Computed values

Crystal	Symmetry	Case	Theory	Remark	Result
Sc4P3Se	Pm-3m	-	DFT-HSE06	-	calculated bandgap 0.00 eV
MoNi2	Cmcm	-	DFT-PBEsol	without LO-TO splitting	maximum zone-center phonon frequency (no LO-TO splitting) 294 cm⁻¹
ordered BeZnS1.75Se0.25	P3m1	-	PET-OMat-S (machine-learned potential)	-	elastic constant C44 37.16 GPa; Poisson's ratio (Voigt–Reuss–Hill average) 0.262; polycrystalline longitudinal sound velocity 6.112 km s⁻¹; vt (polycrystal) 3.472 km s⁻¹; elastic Debye temperature θD 441.0 K
SnIrCoTi	I-4m2	-	DFT-HSE06	without LO-TO splitting	maximum zone-center phonon frequency (no LO-TO splitting) 279 cm⁻¹
tetragonal AgTmTe2	-	-	MGGAC	doubtful: the average over energy may be far from the value at the Fermi level itself, and can even change the other way	density of states within about 0.2 eV of the Fermi energy 0.470 states/eV per atom; spin polarization around the Fermi energy -80.86 %
AlWO4	C2/m	(010) plane strained biaxially by -1%	DFT-PBEsol	without LO-TO splitting	maximum zone-center phonon frequency (no LO-TO splitting) 896 cm⁻¹
InBa2O3Br	P4/nmm	-	PET-OMat-S (machine-learned potential)	-	atomic volume 21.1 Å³ per atom
Zn3BeTe4	R3m	applied [1-100]–[0001] shear of +4.5%	HISS+SOC	-	calculated lowest direct bandgap 2.601 eV